Task: estimate the binary-encounter-Bethe (BEB) theory on G0W0 levels//ωB97X-D3(BJ) result for gaseous IrS3 (name: iridium trisulfide) (remark: not checked against measurements; spin-contaminated).
Answer: electron-impact ionization rate coefficient (Maxwellian electrons, kT = 2 eV) 7.3e-16 m³/s, electron-impact ionization rate coefficient (Maxwellian electrons, kT = 3 eV) 5.4e-15 m³/s, electron-impact ionization rate coefficient (Maxwellian electrons, kT = 5 eV) 3.1e-14 m³/s and electron-impact ionization rate coefficient (Maxwellian electrons, kT = 10 eV) 1.4e-13 m³/s

Q: What does r2SCAN+rVV10 with HSE06 band edges give for a W-for-Al substitution (WAl) in Al2SbAs in P-4m2, tetragonal (ordered phase of the alloy, optimal growth conditions for incorporation, chemical potentials of 0 eV (W) and -0.48 eV (Al) relative to their elemental references) (remark: not checked against measurements)?
A: The formation energy with Fermi level in mid gap is 3.33 eV.

Q: What does DFT (PBEsol) give for Ta randomly substituted for W in WC in P-6m2, hexagonal (2.9 defects per 100 lattice sites, i.e. 6% of the W sublattice)?
A: The density is 15.7 g/cm³ and the volume change from the perfect crystal with as many sites (uncertain by 0.5 points or more) is 0.5 %.

Q: What does r2SCAN ΔSCF on r2SCAN+rVV10 geometries give for a Si atom (bonded to 3 C and N) of intact adsorbed SiMe3(NMe2) on bare Si0.5Ge0.5(100), with buckled dimers (p(2×2)) (coverage 0.82 per nm²) (remark: not checked against measurements; one random arrangement of the alloy)?
A: The core-level Si 2p3/2 binding-energy shift (relative to Si bonded to N and 3 C in gaseous SiMe3(NMe2)) is 0.75 eV, the initial-state part of the Si 2p3/2 shift (relative to Si bonded to N and 3 C in gaseous SiMe3(NMe2)) is 2.25 eV and the final-state (screening) part of the Si 2p3/2 shift (relative to Si bonded to N and 3 C in gaseous SiMe3(NMe2)) is -1.50 eV.

Q: What does HSE06 ΔSCF on r2SCAN+rVV10 geometries give for a Cl atom (bonded to Al, and to Ge of the surface) of intact adsorbed AlMe2Cl on clean Ge(100)-p(2×2) surface with asymmetric dimers (adsorbate coverage of 0.78 per nm²) (remark: not checked against measurements; at best metastable, as a reacted form is lower)?
A: The core-level Cl 2p3/2 binding-energy shift (relative to Cl bonded to Al in gaseous AlMe2Cl) is -1.56 eV.

Q: What does r2SCAN with a full core hole give for an O atom (neighbours Zn at 2.05 Å (which has 4 O), In at 2.15 Å (5 O), In at 2.16 Å (6 O), In at 2.41 Å (6 O); 2.56 Å from the defect) at an O vacancy (charge +2; the missing O was bonded to 3 In and 2 Zn; nearest metals In at 2.3 Å, Zn at 2.5 Å, In at 2.5 Å, Zn at 2.5 Å and In at 2.6 Å) in amorphous 4:1:1 indium-gallium-zinc oxide (remark: such values missed their lab check; a learned potential made the glass; includes a lasting rearrangement of the glass)?
A: The shift of the onset of the O K-edge absorption (relative to the same atom without the defect) is -0.48 eV and the shift of the centroid of the O K-edge absorption (relative to the same atom without the defect) is 0.00 eV.

Q: What does r2SCAN meta-GGA give for O_i defect in amorphous Ga-Zn oxide, cation ratio Ga:Zn = 2:1 (at a site where it rests at charge 0 as a peroxide ion, with O bonded to Ga at 1.95 Å, Zn at 2.03 Å, Ga at 2.03 Å, and O bonded to Ga at 1.99 Å, Zn at 2.22 Å) (remark: a learned potential made the glass; not checked against measurements, and a related check on crystals missed; a single hole may be bound too weakly; one site in one model; includes a lasting rearrangement of the glass; a lower form of another sort isn't counted; the holes would rather be in the valence band)?
A: The effective correlation energy U is -0.91 eV.

Q: What does harmonic transition-state theory on optB88-vdW//rev-vdW-DF2 give for the reaction Ru(C2H5)Cp(CO)2* + H* → RuCp(CO)2* + C2H6* on Ru(10-15) (remark: the same calculation in rev-vdW-DF2 missed its lab check on barriers; an adsorbate's ring lies on the surface, and has nearly left its metal; a much lower path may exist)?
A: The log10 of the backward rate constant in s⁻¹ (300 °C, per site at unit coverages) is -19.6.

Task: estimate the CCSD(T)//ωB97X-D3(BJ) result for the gas-phase ligand exchange Ni(CH2CHCH2)Cp + SiF4 → NiCpF + SiF3CH2CHCH2 (remark: not checked against measurements; a large T1 diagnostic).
Answer: reaction enthalpy at 298 K 183.8 kJ/mol

Q: What does r2SCAN meta-GGA give for an O atom (bonded to 1 In and 3 Zn at 1.90 to 2.32 Å) in a-InZnO (In:Zn = 1:2) (non-defective cell, melt-quench realization 7) (remark: such values missed their lab check; a learned potential made the glass)?
A: The quadrupole coupling C_Q of ¹⁷O is 3.11 MHz and the field-gradient asymmetry η is 0.67.

Task: estimate the harmonic transition-state theory on rev-vdW-DF2 result for the reaction Rh(CH2CHCH2)* → Rh* + CH2CHCH2* on Al/Rh-terminated RhAl(110) precovered with 3.0 I per nm² (1.01 nm² cell) (remark: this method missed its lab check on clean surfaces' barriers; DFT didn't follow the whole path).
Answer: log10 of the forward rate constant in s⁻¹ (200 °C) 0.8, log10 of the forward rate constant in s⁻¹ (300 °C) 3.0, log10 of the forward rate constant in s⁻¹ (400 °C) 4.6 and log10 of the backward rate constant in s⁻¹ (300 °C, per site at unit coverages) 4.7

Q: What does G0W0@ωB97X-D3(BJ)//ωB97X-D3(BJ) give for gaseous Cr(C2Me2)(CO)4 (name: (2-butyne)tetracarbonylchromium) (remark: not checked against measurements)?
A: The binding energy of occupied level 1 (counted from the highest, with levels of like energy grouped) is 7.5 eV, the binding energy of occupied level 2 (counted from the highest, with levels of like energy grouped) is 8.0 eV, the binding energy of occupied level 3 (counted from the highest, with levels of like energy grouped) is 9.1 eV, the binding energy of occupied level 4 (counted from the highest, with levels of like energy grouped) is 10.3 eV, the binding energy of occupied level 5 (counted from the highest, with levels of like energy grouped) is 10.4 eV and the binding energy of occupied level 6 (counted from the highest, with levels of like energy grouped) is 13.7 eV.

Task: estimate the rev-vdW-DF2 result for F diffusion toward the bulk at the Si-terminated IrSi(011) surface (a, b, c labelled so that b < a < c, most weakly bound adatom of the F layer at 5.1 atoms per square nanometre (4 per cell), all other adatoms left adsorbed, from the lowest-energy site no deeper than 2.15 Å to the lowest-energy site between 2.15 and 4.3 Å deep) (remark: not checked against measurements; a host atom moved far off its site; a whole plane shifted sideways, so it may depend on the slab's size).
Answer: overall barrier (without zero-point energy) 1.59 eV, zero-point correction to the barrier 0 eV and rate prefactor (300 °C) 2.2e+12 s⁻¹

Q: What does rev-vdW-DF2//r2SCAN+rVV10 give for the reaction AlMe* → Al* + Me* (further dissociation; following AlMe3 → AlMe2* + Me* and then AlMe2* → AlMe* + Me*; the grafted Al is bonded to three Co of the surface) on clean Co(0001) (surface cell area 0.84 nm²) (remark: not checked against measurements)?
A: The reaction energy is 0.74 eV.

Q: What does r2SCAN+rVV10 give for a N3≡Ga• dangling bond near the SiO2/GaN polar-face interfaces (0.7 Å into the GaN from interface 1, the Ga face, (0001), of GaN against SiO2, total charge 0, reaction: among the atoms of Ga-H + NH3, a step that breaks Ga-H and N-H and forms Ga-N and H-H) (remark: one path at one site in one model; not checked against measurements)?
A: The reaction energy (final less initial state) is 1.22 eV.

Q: What does r2SCAN ΔSCF on r2SCAN+rVV10 geometries give for a Cl atom (bonded to Nb; Cl-Nb 2.33 Å) of intact adsorbed NbCl5 on surface-hydroxylated m-HfO2(-111) (2.3 OH_t and 2.3 OH_br per nm²) (adsorbate coverage of 0.76 per nm²) (remark: its lab check passed, but had no case like this; a bond of the surface opens)?
A: The core-level Cl 2p3/2 binding energy (from the vacuum level of the adsorbate-free surface, calibrated to one measured line) is 203.55 eV.

Q: What does DD-r2SCAN give for the Si–vacancy complex (SiAl–VAl) in wurtzite AlN in P63mc, hexagonal (M_tot = 2 μ_B at q = +2, M_tot = 3 μ_B at q = +1, metastable state at q = +2) (remark: may be a broken-symmetry spin state; the spin is unsure; the pair isn't bound at some charges; such values missed their lab check)?
A: The vertical emission energy if radiative (electron capture at charge +2) is 5.11 eV and the vertical photoionization energy (hole release from charge +2) is 1.54 eV.

Q: What does a mean-field microkinetic model on rev-vdW-DF2 (worse than guessing on published processes) give for thermal ALD of HfSi on HfSi(210) with Si termination (lattice axes b < c < a), HfBr4 then SiHCl3 then H2 (doses: 10 Pa for 2 s then 100 Pa for 10 s then 100 Pa for 10 s, with 5 s purges) (remark: this model missed its lab check; some by-products' volatility is assumed; no growth of HfSi; that may be false, as this functional puts deposition too far uphill)?
A: The net Hf growth per cycle (200 °C) is 0.00 atoms/nm², the net Si growth per cycle (200 °C) is 0.00 atoms/nm², the net Hf growth per cycle (300 °C) is 0.00 atoms/nm², the net Si growth per cycle (300 °C) is 0.00 atoms/nm², the net Hf growth per cycle (400 °C) is 0.0065 atoms/nm² and the net Si growth per cycle (400 °C) is 0.0064 atoms/nm².

Q: What does transition-state theory on HSE06-D3(BJ)//r2SCAN+rVV10 give for the reaction OH* + H2O2 → OOH* + H2O (surface group's replacement) on hydroxylated bixbyite In2O3(111) surface with a bridging OH density of 3.4 nm⁻² (surface cell area 1.78 nm²) (remark: not checked against measurements; a higher saddle may lie on the way; the barrier may be largely the molecule's release from another site; the products lie above the transition state; the saddle may be that of another motion; this method's largest rise lies between other states)?
A: The log10 of the rate constant of crossing the barrier in s⁻¹ (from the adsorbed state, 100 °C) is 8.7, the log10 of the rate constant of crossing the barrier in s⁻¹ (from the adsorbed state, 200 °C) is 9.7, the log10 of the rate constant of crossing the barrier in s⁻¹ (from the adsorbed state, 300 °C) is 10.3 and the log10 of the rate constant of crossing the barrier in s⁻¹ (from the adsorbed state, 400 °C) is 10.8.

Task: estimate the optB88-vdW//rev-vdW-DF2 result for the reaction Al(N(CH3)2)2(dmap)* → Al(N(CH3)2)2* + dmap* on Al-terminated Ni2Al3(10-11) (dmap: 1-dimethylamino-2-propoxide) (remark: this method puts whole depositions too far uphill).
Answer: reaction energy (each species adsorbed separately) -0.07 eV

Task: estimate the HSE06 on r2SCAN geometries result for an O atom (bonded to 1 In, 1 Ga and 2 Zn; 2.95 Å from the defect) at an O vacancy holding one H (charge +1; as H on metal; the missing O was bonded to 1 In, 1 Ga and 2 Zn; nearest metals Ga at 1.8 Å, Zn at 2.0 Å, In at 2.5 Å, Zn at 2.6 Å and Ga at 3.2 Å) in amorphous 1:1:4 indium-gallium-zinc oxide (remark: such values missed their lab check; a learned potential made the glass).
Answer: quadrupole coupling C_Q of ¹⁷O -2.63 MHz

Task: estimate the LAK ΔSCF on r2SCAN geometries result for an O atom (of a hydroxyl; neighbours Zn at 2.01 Å (which has 4 O), Zn at 2.01 Å (5 O), Zn at 2.04 Å (4 O); H at 0.971 Å; 0.97 Å from the defect) at interstitial H (charge +1; as a hydroxyl; nearest metals Zn at 2.2 Å, Zn at 2.3 Å, Zn at 2.5 Å, Zn at 2.7 Å and Zn at 2.7 Å) in a-InZnO (In:Zn = 1:3) (remark: a learned potential made the glass; without the cell's charged background, about 0.2 eV higher per unit of positive charge).
Answer: core-level O 1s binding-energy shift (relative to its element's mean in the defect-free film) 1.85 eV

Q: What does r2SCAN meta-GGA give for a single interstitial Rh atom in a-MgSiO3 (in charge state +1, mean value across supercells) (remark: not checked against measurements; a learned potential made the glass; the glass settles at the lowest site, which raises the barrier)?
A: The barrier to migrate 10 Å from its lowest site is 2.40 eV.

Task: estimate the HSE06 hybrid DFT result for interstitial oxygen near the interface between amorphous SiO2 and the underlying amorphous InGaZnO4 (depth 5.7 Å in a-InGaZnO4 from interface 1, coordination: 1 In + 1 O + 1 Zn (q = +2), 2 Ga + 1 In + 1 Zn (q = -2)) (remark: one site in one model; the defect moves or rebonds away from this site).
Answer: net spin moment (charge state -1) 1 μB, length of the O atom's shortest bond, to Ga (charge state -1) 1.796 Å, intrinsic atomic orbital (IAO) charge of the O atom (charge state -1) -0.76 e and largest Hirshfeld spin of one atom, on O (charge state -1) 0.55 μB

Q: What does HSE06 hybrid DFT give for orthorhombic Pca2_1 HfO2:Sr (3.12% of cation sites) with compensating vacancies on 1.56% and additional uncompensated vacancies on 1.56% of the O sites (unstressed, disorder represented by a single Hf31SrO62 quasirandom cell) (remark: not checked against measurements)?
A: The mean static permittivity (at fixed strain) is 21.1, the mean optical permittivity is 4.50, the static permittivity along the long axis a (at fixed strain) is 18.7, the static permittivity along b (at fixed strain) is 22.3 and the static permittivity along the polar axis c (at fixed strain) is 22.4.

Task: estimate the r2SCAN+rVV10 result for the etch step (*Si)Si(OH)3 + H2O(g) + H2O(g) → *SiH + H2O(g) + Si(OH)4(g) (H2O breaking the last Si-Si back bond, with a second H2O as the proton's relay; once the site has reacted with 2 H2O) on Si(110) with a monolayer of H (one on each outermost Si atom) (1.25 nm² supercell) (remark: may include the relief of strain in an etched pit).
Answer: change in the cell's outward dipole (after the step, with any gaseous product gone, from the surface before the step) -0.08 e Å

Task: estimate the DFT (PBEsol) result for the band of the wag of SiH2 bonded to I and O (mixed with the bend of OH bonded to Si; one mode per cell) at the reacting site before the step O-SiH2I* + H2O → O-SiH2(OH)* + HI (earlier: SiH2I2 binds at O-H and loses I as HI) on α-cristobalite SiO2(101) with a single-silanol density of 4.9 nm⁻² (1.6 nm² supercell) (remark: not checked against measurements).
Answer: infrared intensity (per cell, field normal to the surface) 61 km/mol

Task: estimate the r2SCAN ΔSCF result for an In atom (neighbours O at 2.09, 2.18, 2.20, 2.22 and 2.33 Å; H at 1.81 Å; nearest metal Zn at 2.89 Å; 1.81 Å from the defect) at an O vacancy holding one H (charge +1; as H on metal; the missing O was bonded to 2 In and 1 Ga; nearest metals In at 2.0 Å, Ga at 2.0 Å, In at 2.1 Å, Ga at 3.2 Å and Zn at 3.6 Å) in amorphous 2:1:2 indium-gallium-zinc oxide (remark: not checked against measurements; a learned potential made the glass; includes a lasting rearrangement of the glass; without the cell's charged background, about 0.2 eV higher per unit of positive charge).
Answer: core-level In 3d binding-energy shift (relative to its element's mean in the defect-free film) -0.12 eV

Q: What does r2SCAN meta-GGA give for the N PKA in Si2N2O (sinoite phase, lattice parameters c < b < a, knock-on atom bound to 3 Si, supercell of 200 atoms at 0 K, launched with 17.2 eV in the [-0.36 -1 0.1] direction, 69° from head-on toward a bonded neighbour, O atom 4.1 Å ahead and 0.2 Å off the launch line, single run) (remark: not checked against measurements)?
A: The energy stored in the relaxed damage is 9.94 eV.

Q: What does HSE06+D3(BJ) give for O_i near the a-HfO2/1L-MoS2 interface (inside the amorphous HfO2 film, 3.7 Å off interface 2, +1 state bonded to 1 hafnium and 1 oxygen, -2 state bonded to 3 hafnium) (remark: one site in one model; a metastable level; the defect moves or rebonds away from this site; not converged with the cell's size; its depth differs with its charge; this method missed its lab check; includes rebonding)?
A: The mass-weighted displacement ΔQ between the charge states (0/-1) is 23.8 amu^½ Å.

Q: What does optB88-vdW//rev-vdW-DF2 give for the reaction Mo((CH3)3CN)2Cl2* → Mo(CH3C(CH2)(CH3)N)((CH3)3CN)Cl2* + H* on Mo(110) precovered with 9.1 NH per nm² (1.75 nm² surface supercell) (remark: the same calculation in rev-vdW-DF2 missed its lab check on clean surfaces' barriers; the layer has a lower arrangement that the search missed; the layer rearranges into a higher form than its reference, and a lower one may exist)?
A: The energy of the transition state relative to the gas-phase reactant is -2.32 eV and the energy of the transition state less that on the clean surface, both relative to the gas is 2.41 eV.

Q: What does r2SCAN+rVV10 give for the short-circuited IrO2(100)/Pca2_1-Hf0.5Zr0.5O2(001)/IrO2(100) heterostructure with each electrode terminated by its O plane (8 cation planes thick, ordered alloy, rutile IrO2 strained to fit the film, abrupt single-domain model, polarization counted from cubic fluorite, with 1/2 N added for each outermost cation at its top interface, polarized away from the top interface, planes counted from the interface that the polarization points away from) (remark: not checked against measurements; an electrode reconstructed)?
A: The mean cation Bader charge in cation plane 7 is 2.66 e and the mean cation Bader charge in cation plane 8 is 2.62 e.